Simulation summary

r2SCAN+rVV10 run on hydroxylated monoclinic HfO2(-111) surface (2.3 terminal OH/nm², 2.3 bridging OH/nm²), Al atom (bonded to 3 Cl, and to 2 O of the surface) of intact adsorbed AlCl3, θ = 0.76 nm⁻² finished: length of the shortest aluminum–chlorine bond = 2.18 Å, longest Al-Cl bond distance = 2.25 Å, shortest adsorbate–surface Al–O distance = 1.81 Å, longest Al–O bond length to the surface = 1.94 Å, height z (z = 0 at the top heavy atom of the adsorbate-free surface) = 0.8 Å
r2SCAN+rVV10 run on (0001)-oriented α-Al2O3 with its surface hydroxylated to 15.3 bridging OH per nm², Al atom (bonded to 3 Cl, and to O of the surface) of intact adsorbed AlCl3, θ = 0.73 nm⁻² finished: length of the shortest aluminum–chlorine bond = 2.14 Å, longest Al-Cl bond distance = 2.15 Å, adsorbate–surface Al–O bond length = 1.82 Å, height z (z = 0 at the top heavy atom of the adsorbate-free surface) = 2.1 Å
r2SCAN+rVV10 run on a-InGaZnO4 with OH coverage of 6.9 nm⁻², Al atom (bonded to 3 Cl, and to O of the surface) of intact adsorbed AlCl3, θ = 0.86 nm⁻² (remark: one small patch, and a learned potential made the glass; the surface is metastable, as it has a lower form; a bond of the surface opens) finished: length of the shortest aluminum–chlorine bond = 2.14 Å, longest Al-Cl bond distance = 2.21 Å, adsorbate–surface Al–O bond length = 1.74 Å, height z (z = 0 at the top heavy atom of the adsorbate-free surface) = 1.0 Å
r2SCAN+rVV10 run on OH- and H-passivated Si(100)-2×1 (one of each per dimer, OH lining one side of the row and H the other), Al atom (bonded to 3 Cl, and to O of the surface) of intact adsorbed AlCl3, θ = 0.85 nm⁻² finished: length of the shortest aluminum–chlorine bond = 2.10 Å, longest Al-Cl bond distance = 2.14 Å, adsorbate–surface Al–O bond length = 1.84 Å, height z (z = 0 at the top heavy atom of the adsorbate-free surface) = 1.4 Å
r2SCAN+rVV10 run on distorted cubic TaN(100) without adsorbates, Al atom (bonded to 3 Cl, and to N of the surface) of intact adsorbed AlCl3, θ = 0.65 nm⁻² (remark: the thin slab distorts; the surface is metastable, as it has a lower form) finished: length of the shortest aluminum–chlorine bond = 2.09 Å, longest Al-Cl bond distance = 2.21 Å, adsorbate–surface Al–N bond length = 1.83 Å, height z (z = 0 at the top heavy atom of the adsorbate-free surface) = 2.1 Å